Task: estimate the DFT-r2SCAN result for a Co₂VSn(111) slab in Fm3̄m, no. 225 (terminated by a half-occupied layer of V over Co).
Answer: mean in-plane tensile surface stress -1.0 N/m

Q: What does r²SCAN with HSE06 band edges give for a Pr atom occupying a Zr lattice site in zirconium(IV) nitride (Zr₃N₄) in Pnma, no. 62 (Wyckoff position 4c at (0.23, 0.25, 0.85), chemical potentials set by the host's decomposition phases)?
A: The E_form (EF at midgap) is 2.00 eV.

Task: estimate the r²SCAN with HSE06 band edges result for a native Ba interstitial in barium tungstate-II (remark: further charges may be stable).
Answer: 300 K emission peak width (FWHM) for capture of a VBM hole by the +1 charge state 0.66 eV

Q: What does DFT-r2SCAN give for the (103) surface of CaCo2As2 in I4/mmm (ending in Co over As)?
A: The surface energy σ is 0.80 J m⁻².

Task: estimate the DFT-r2SCAN result for the (111) surface of Y2Zn3Ge in Fmmm (ending in ZnGe over 2 Y).
Answer: Δz of surface Zn (positive away from the slab center) -0.27 angstrom and Δz of surface Ge (positive away from the slab center) -0.15 angstrom

Task: estimate the DFT-r2SCAN result for a HfCuGa(101̄0) slab in P6₃/mmc, no. 194 (terminated by CuGa over 2 Hf).
Answer: workfunction 4.95 eV

Task: estimate the r²SCAN with HSE06 band edges result for a S atom occupying an O lattice site in wurtzite beryllium oxide (remark: further charges may be stable).
Answer: photoluminescence linewidth at 300 K for recombination of a conduction-band electron with the defect in charge state +1 0.91 eV

Q: What does PBE0 give for F on O's site next to a vacancy of Sn in rutile SnO2 in P42/mnm (remark: F_O–v_Sn can rearrange into a lower defect; v_Sn can rearrange into a lower defect)?
A: The association energy ((F_{O}-V_{Sn})′′ from F_{O}• + V_{Sn}′′′, energy cost of separating the pair) is 2.49 eV.

Task: estimate the DFT-HSE06 result for a vacancy on the Se sublattice in Rb₂Sb₂Se₃S in P1, no. 1 (Wyckoff site 1a, x = 0.93, y = 0.46, z = 0.93) (remark: further charges may be stable).
Answer: double donor level (+2/+1) above Ev 0.67 eV, double donor level (+2/+1) below Ec 1.47 eV, donor level (+1/0) above Ev 0.90 eV and donor level (+1/0) below Ec 1.25 eV

Q: What does r²SCAN+U give for a trirutile cobalt antimonate(001) slab (terminated by a half-occupied layer of CoO₂ over SbO₂)?
A: The Δz of surface Co (positive away from the slab center) is 0.06 angstrom and the Δz of surface O (positive away from the slab center) is 0.10 angstrom.

Task: estimate the PBE0 result for an Al atom occupying a Zr lattice site neighboring an Al atom occupying a Zr lattice site in HZO (HfZrO₄) in Pc, no. 7 (modeled as an ordered alloy) (remark: the host may rearrange around Al_Zr–Al_Zr(0)).
Answer: association energy ((Al_{Zr}-Al_{Zr})× from Al_{Zr}× + Al_{Zr}×, energy cost of separating the pair) 1.40 eV

Q: What does RPA+ on r²SCAN's orbitals give for O migration by the interstitial mechanism in CaF2 (fluorite-type, charge 0) (remark: this method missed its lab check)?
A: The barrier to long-range migration in 3D is 0.56 eV.

Task: estimate the DFT-r2SCAN result for the (101) face of bismuth(III) oxide (Bi₂O₃) in P4̄2₁c, no. 114 (terminated by Bi over O, from the bulk band edges).
Answer: electron affinity (EA) 3.08 eV

Q: What does DFT-HSE06 give for N on S's site in KBi2CuS4 in Cmc21 (site 4a at 0 0.27 0.64) (remark: further charges may be stable)?
A: The donor level (+1/0) above Ev is 0.02 eV, the donor level (+1/0) below Ec is 1.48 eV, the acceptor level (0/-1) above Ev is 0.26 eV and the acceptor level (0/-1) below Ec is 1.24 eV.

Task: estimate the DFT-r2SCAN result for a CePt₄In(110) slab in F4̄3m, no. 216 (terminated by a half-occupied layer of Pt over CePt₂In).
Answer: workfunction 4.18 eV

Q: What does r²SCAN+rVV10 give for the (101) surface of In2TeSe4 in I4/m (ending in Se over In)?
A: The energy of filled surface states above the top of the valence band is 0.13 eV and the mean in-plane tensile surface stress is -0.3 N/m.

Task: estimate the DFT-r2SCAN result for a Fe₂AlO₄ spinel(111) slab (terminated by a half-occupied layer of Fe over Al).
Answer: local magnetic moment of the topmost Fe atoms 3.20 μ_B

Task: estimate the DFT-HSE06 result for a Sr₂MoO₄(001) slab in Pbca, no. 61 (terminated by a half-occupied layer of O over O, Sr₂Mo, O, 2 O and O, from the bulk band edges).
Answer: IP 3.75 eV

Task: estimate the DFT-HSE06 result for a Pr atom occupying an Ag lattice site in kesterite AgCuZnSnSe₄ (remark: further charges may be stable; 4f levels left out).
Answer: transition level (+2/0) above Ev 0.62 eV and transition level (+2/0) below Ec 0.17 eV

Task: estimate the DD-RSH-CAM result for a N atom occupying a Se lattice site in CuBeGaSe₃ in Cm, no. 8 (Wyckoff site 2a, x = 0.18, y = 0, z = 0.41).
Answer: acceptor level (0/-1) above Ev 0.12 eV and acceptor level (0/-1) below Ec 2.22 eV

Q: What does r²SCAN with HSE06 band edges give for Li on Zn's site in RbZn2(HPO4)(PO4) in P-1 (site 2i at 0.31 0.39 0.89, in the growth that favours it most) (remark: further charges may be stable)?
A: The E_form (EF at midgap) is 0.28 eV.

Q: What does DFT-HSE06 give for the (33-1) surface of Mg2HgSe3 in Cc (ending in Mg2HgSe3 over Mg2HgSe3, from the bulk band edges)?
A: The IP is 6.49 eV.

Q: What does DFT-HSE06 give for the (111) surface of ZnPt(CN)4 in P42/mcm (ending in half a plane of Pt over ZnCN, from the bulk band edges)?
A: The electron affinity (EA) is 3.05 eV.

Q: What does DFT-HSE06 give for a Ba₃TeS₂(101̄1) slab in P3̄m1, no. 164 (terminated by a half-occupied layer of Te over Ba, from the bulk band edges)?
A: The electron affinity (EA) is 2.52 eV.

Task: estimate the DFT-HSE06 result for a substitutional Se atom neighboring a substitutional N atom in silicon-I.
Answer: association energy (Fermi level at the valence band maximum, energy cost of separating the pair) 1.53 eV, association energy (Fermi level in the middle of the gap, energy cost of separating the pair) 2.54 eV, association energy (Fermi level at the conduction band minimum, energy cost of separating the pair) 2.16 eV and association energy (neutral pair from neutral constituents, energy cost of separating the pair) 2.38 eV

Task: estimate the r²SCAN+rVV10 result for a dilute Ta solute in Cu2HgSnTe4 in I-42m (remark: it replaces Sn).
Answer: enthalpy of dissolution per solute atom at saturation 2.18 eV, volume difference relative to the pure host -5.9 Å³ per solute atom and impurity moment μ_imp 0.5 μ_B

Task: estimate the DFT-HSE06 result for a Mg atom occupying a Cu lattice site in wurtzite-stannite Cu₂HgSiSe₄.
Answer: donor level (+1/0) above Ev 1.05 eV and donor level (+1/0) below Ec 0.00 eV

Task: estimate the r²SCAN with HSE06 band edges result for Ti on Sb's site in ScTiSbO6 in P-31c (remark: further charges may be stable).
Answer: number of unpaired electrons per defect of charge 0 1 and number of unpaired electrons per defect of charge -1 0.00

Q: What does r²SCAN+U give for BaFe₂(P₂O₇)F₂ in Pmmn, no. 59?
A: The E above hull is 0.0 meV per atom and the mass per unit volume is 4.08 g/cm3.

Task: estimate the DFT-HSE06 result for a HgC₄N₃H₅Cl₂(001) slab in P2₁/m, no. 11 (terminated by H over C and 2 H, from the bulk band edges).
Answer: electron affinity (EA) 2.64 eV

Task: estimate the r²SCAN with HSE06 band edges result for a S-on-Se antisite defect in Ag₃AuSeS in I2₁3, no. 199 (in the growth environment that most promotes this defect).
Answer: defect formation energy ΔHD,q (q = 0, EF = EV) -0.01 eV

Task: estimate the r²SCAN+rVV10 result for a PuBr3-type dysprosium chloride(010) slab (terminated by Cl over 2 Cl).
Answer: surface energy σ 0.14 J m⁻²